According to DFT (r2SCAN), AlCrO2 (No. 166) has a largest atomic moment of 2.87 μB, a magnetisation of 0.00 T, a size of the spin polarisation at Fermi level of 0.00 % and a lead of parallel spins over the best other order of -429 meV per magnetic atom. According to r2SCAN+U, LaCu2O4 (No. 15) (remark: the magnetic order is undecided) has a largest atomic moment of 0.63 μB, a magnetisation of 0.14 T and a lead of parallel spins over the best other order of 0.9 meV per magnetic atom. At the DFT (r2SCAN) level, ZrMo2O5 (No. 2) shows a largest atomic moment of 0.31 μB, a magnetisation of 0.00 T and a size of the spin polarisation at Fermi level of 3 %. According to r2SCAN+U, ZnMn3O4 (No. 25) has a largest atomic moment of 4.00 μB, a magnetisation of 0.00 T and a lead of parallel spins over the best other order of -144 meV per magnetic atom.